Compound; Symmetry; Case; Theory; Remark; E_f [eV atom⁻¹]; experiment
Zr6RuCd2; P-62m; -; HSE06; -; -0.2; -
Na2LiCa6N3Se3; C2/m; -; PET-OMat-S (machine-learned potential); -; -1.1; -
Rb2K2ZnBi2; R-3m; -; N12; -; -0.2; -
ZrTaSn2S8; P2/m; -; MS-B86bl; doubtful: it includes the strain energy of another functional's geometry; -0.7; -
Si2Ge3; R3m; -; PBEsol; -; 0.0; -
SrPdCuZn; R3m; -; PBEsol; -; -0.4; -
MnCo2Zn; R-3m; -; r²SCAN; "not the ground state; doubtful"; 0.0; -
In2AlBP4; Amm2; -; HSE06; doubtful: it includes the strain energy of another functional's geometry; -0.2; -
Na5Co2S4Br; I4mm; -; PET-OMat-S (machine-learned potential); -; -0.9; -
Co4Pd; I4/mmm; -; rev-vdW-DF2; doubtful: it includes the strain energy of another functional's geometry; 0.1; -
PbSnSeTe; Amm2; -; rVV10; -; -0.4; -
PdCoSn; P4/nmm; -; PBEsol; -; -0.1; -
Ni4Mo3WSe16; C2; -; r²SCAN; -; -0.3; -
SrIrRu; Imma; -; PBEsol; -; 0.1; -
InSbS2; P4/mmm; -; r²SCAN; -; -0.2; -
TiNbCd8; P4/m; -; HSE06; doubtful: it includes the strain energy of another functional's geometry; 0.2; -
AuZn2Pb; P4/mmm; -; HSE06; doubtful: it includes the strain energy of another functional's geometry; 0.0; -
CrN; P-6m2; -; PBEsol; -; -0.8; CrN (Fm-3m): formation enthalpy = -29.8 kcal/mol (298 K)
LuGaB2O6; R-3; -; SevenNet-0 (machine-learned potential); -; -2.7; -
SrCuSF; P4/nmm; -; HSE06; doubtful: it includes the strain energy of another functional's geometry; -2.2; -
Nb2Mo3Se10; Cm; -; BEEF-vdW; doubtful: it includes the strain energy of another functional's geometry; -0.7; -
Zn2SnGeAs4; Aem2; -; HSE06; doubtful: it includes the strain energy of another functional's geometry; -0.2; -
CO2; P42/mnm; started as P42/mnm; LDA; doubtful: it includes the strain energy of another functional's geometry; -1.4; -
ScAgAlSn; Pmmm; -; PBEsol; -; -0.4; -
RuPt6Ag3; P3m1; -; AM05; doubtful: it includes the strain energy of another functional's geometry; 0.0; -
Zr2Sn2FeCo; P42_12; -; PET-OMat-S (machine-learned potential); -; -0.4; -
WGaCl6; F-43m; -; PBEsol; -; -0.8; -
HfPt2SSe5; P3m1; -; rev-vdW-DF2; -; -0.7; -
Hf2ZrN; Cmmm; -; MS1; -; -1.0; -
Sc2Re2BC2; P1; -; HSE06; -; -0.5; -
CoPtCuAl6; P4mm; -; PBEsol; -; -0.3; -
Fe4Sb5O13; P-1; -; PBEsol; not the ground state; -1.2; -